initially clean Si(100)-p(2×2) with buckled dimers after adsorption of 1.7 H atoms per nm², reaction H(g) → H(surface), 1.18 nm² surface cell
functional: HSE06//r2SCAN+rVV10
remark: r2SCAN+rVV10 missed its lab check on metals
mean reaction energy (from zero up to this coverage): -3.32 eV

structurally rearranged, initially clean (001) face of monoclinic HfO2 that has adsorbed 11.4 HBr molecules per square nanometer, reaction HBr(g) → HBr(surface, split or whole), 1.05 nm² surface cell
functional: RPBE//r2SCAN+rVV10
remark: not checked against measurements; a rebuilt layer, which a real surface needn't reach
mean reaction energy (from zero up to this coverage): -0.59 eV
mean reaction energy (from 8.5 per nm² up to this coverage): -0.59 eV

copper (111) surface, bare before adsorption, with 6.1 × 10¹⁴ O atoms/cm² adsorbed, reaction 1/2 O2(g) → O(surface), 0.66 nm² surface cell
functional: r2SCAN+rVV10
remark: this method missed its lab check
mean reaction energy (from zero up to this coverage): -1.78 eV
mean reaction energy (from 4.6 per nm² up to this coverage): -1.44 eV

β-Si3N4(0001) (initially 6.0 F/nm² + 6.0 NH/nm²) after 2.0 (N → 3 F) exchanges per nm², reaction N(surface) + 3/2 F2(g) → 3 F(surface) + 1/2 N2(g), 1.50 nm² surface cell
functional: rev-vdW-DF2//r2SCAN+rVV10
remark: not checked against measurements; a rebuilt layer, which a real surface needn't reach
mean reaction energy (from zero up to this coverage): -9.59 eV

initially bare Al(111), after adsorbing 1.2 S per nm², reaction S(g) → S(surface), 0.83 nm² cell
functional: rev-vdW-DF2//r2SCAN+rVV10
remark: r2SCAN+rVV10 missed its lab check
mean reaction energy (from zero up to this coverage): -5.06 eV